First-principles data

ωB97X-D3(BJ) predicts that gaseous InMe3(OH2)⁺ (doublet, cation of: aquatrimethylindium) has a highest Hirshfeld spin population on one methyl ligand of 0.79 and a Hirshfeld spin population on the aqua ligand of 0.0.
transition-state theory on RPBE with PBEsol's prefactor gives a lone Ti adatom at a square-microfaceted A step on Ru(0001) (remark: the same calculation in r2SCAN+rVV10 missed its lab check on barriers; the prefactor is assumed, and may be tenfold off) a rate per path of descending the step by exchange (25 °C) of 1.1e+07 s⁻¹, a rate per path of descending the step by exchange (100 °C) of 1.5e+08 s⁻¹, a rate per path of descending the step by exchange (250 °C) of 2.8e+09 s⁻¹ and a rate per path of descending the step by exchange (400 °C) of 1.4e+10 s⁻¹.
LC-ωPBE-D3(BJ)/SMD//B3LYP-D4 predicts that the aqueous cleavage of the Si-Ge bond of SiH2(OH)-Ge(SiH3)3 (a cluster model of SiGe) by HF (3 further explicit waters, etchant at 1 mol/L, associative path) (remark: this method missed its lab check; ωB97M-V's barriers for Ge and SiGe are far above those from measured etch rates) has a Gibbs energy barrier at 25 °C (largest rise from the reactants or any minimum reached first) of 65.5 kJ/mol and a log10 of the Eyring rate per bond in s⁻¹ (25 °C, 1 mol/L of etchant) of 1.3.
HSE06 on r2SCAN geometries gives an In atom (bonded to 6 O; 3.63 Å from the defect) at an O vacancy holding one H (charge -1; as H on metal; the missing O was bonded to 3 In and 1 Zn; nearest metals In at 2.1 Å, Zn at 2.3 Å, In at 2.5 Å, In at 2.8 Å and Ga at 3.0 Å) in InGaZnO4 (amorphous) (remark: such values missed their lab check, which had only other elements; a learned potential made the glass; it may ionize in a larger cell; metals trap two of the electrons, and in HSE06 such forms are almost never as stable as charge +1; includes a lasting rearrangement of the glass) a quadrupole coupling C_Q of ¹¹⁵In of 233 MHz.
RPBE gives S on the Si site at the (114)[1-10] symmetric tilt grain boundary in C11b MoSi2 (one solute per 0.81 nm² of boundary area) (remark: not checked against measurements) a segregation energy from a substitutional site in bulk MoSi2 (negative if bound) (most stable site) of -1.23 eV.
ωB97M-V//PBE0-D3(BJ) gives the gas-phase reaction Al(C2H5)2Cp → Al(C2H5)2 + Cp (remark: not checked against measurements) a reaction enthalpy at 298 K of 352.5 kJ/mol.
ωB97M-V//ωB97X-D3(BJ) gives the gas-phase dissociation InMe(iBu)⁻ → InMe + iBu⁻ (remark: not checked against measurements) a dissociation energy at 0 K of 2.22 eV.
HSE06 on r2SCAN geometries predicts that an O atom (bonded to 4 In; 3.23 Å from the defect) at an O vacancy (charge +2; the missing O was bonded to 3 In; nearest metals In at 2.2 Å, In at 2.6 Å, In at 2.7 Å, In at 3.4 Å and In at 3.7 Å) in In2O3 (amorphous) (remark: such values missed their lab check; a learned potential made the glass; includes a lasting rearrangement of the glass; the sign means little, as η is near 1) has a quadrupole coupling C_Q of ¹⁷O of 2.24 MHz.